First-principles data

compound & symmetry & method & energy of formation [eV per atom] \\
\hline
Ba4Fe2O7 & C2/m, monoclinic & r2SCAN+U & -2.51 \\
Ir6Ga2B & Fm-3m & r2SCAN meta-GGA & -0.18 \\
YGe2 & P6/mmm & DFT (PBE) & -0.50 \\
Cu2SiTe3 & C2, monoclinic & r2SCAN meta-GGA & -0.10 \\